Task: estimate the WC result for Au2CuSn (Fm-3m).
Answer: electronic density of states near the Fermi level (within about 0.2 eV) 0.269 states/eV per atom and mean magnitude of the group velocity on the Fermi surface 8.966 10⁵ m/s

Task: estimate the r2SCAN+SOC result for Al4 As1 N2 Sb1 (Pmm2) (biaxially strained by +2% in the (100) plane).
Answer: electronic density of states near the Fermi level (within about 0.2 eV) 0.180 states/eV per atom

Q: What does optB88-vdW give for Co1 Rh1 V2 (P4/mmm) (with the lattice vectors of V₂RhPt)?
A: The electronic density of states near the Fermi level (within about 0.2 eV) is 1.313 states/eV per atom and the mean magnitude of the group velocity on the Fermi surface is 3.082 10⁵ m/s.

Q: What does PBEsol give for Cd1 Ir1 Li2 (I4/mmm) (remark: doubtful)?
A: The electronic density of states near the Fermi level (within about 0.2 eV) is 0.399 states/eV per atom and the mean magnitude of the group velocity on the Fermi surface is 5.524 10⁵ m/s.

Q: What does PBEsol give for Co2 Fe1 Ru1 Y4 (Pm) (+1.5% (010) biaxial strain, out-of-plane dimension fixed)?
A: The electronic density of states near the Fermi level (within about 0.2 eV) is 0.980 states/eV per atom, the electron spin polarization in an energy window around EF is -30.74 %, the maximum atom-resolved spin moment is 1.312 Bohr magnetons, the elastic strain energy is 4.896 meV per atom and the average in-plane normal stress (+ tensile, − compressive) is 2.526 GPa.

Q: What does PBEsol give for Ru4Ni5Pt (Amm2)?
A: The electronic density of states near the Fermi level (within about 0.2 eV) is 1.418 states/eV per atom.

Task: estimate the LDA result for B1 Cr2 (I4/mcm) (external pressure of 1.5 GPa).
Answer: electronic density of states near the Fermi level (within about 0.2 eV) 0.851 states/eV per atom

Q: What does LDA give for Au2 Bi1 P1 (I4̄2d)?
A: The electronic density of states near the Fermi level (within about 0.2 eV) is 0.498 states/eV per atom.

Task: estimate the r2SCAN result for Cu2 Li2 Mo1 O4 (C2/m) (remark: doubtful).
Answer: electronic density of states near the Fermi level (within about 0.2 eV) 0.248 states/eV per atom

Task: estimate the rMS-RPBEl result for BaAu2Al2 (C2/m) (at 0.5 GPa).
Answer: electronic density of states near the Fermi level (within about 0.2 eV) 0.605 states/eV per atom

Task: estimate the rev-vdW-DF2 result for Pt1 Te1 (R3̄m) (strained +0.75% in shear between [112̄0] and [11̄00]).
Answer: electronic density of states near the Fermi level (within about 0.2 eV) 0.482 states/eV per atom, mean magnitude of the group velocity on the Fermi surface 7.886 10⁵ m/s, elastic strain energy 0.150 meV per atom and shear stress τ 0.274 GPa

Task: estimate the PBEsol result for S1 Sc3 Zn1 (Cmcm).
Answer: electronic density of states near the Fermi level (within about 0.2 eV) 0.568 states/eV per atom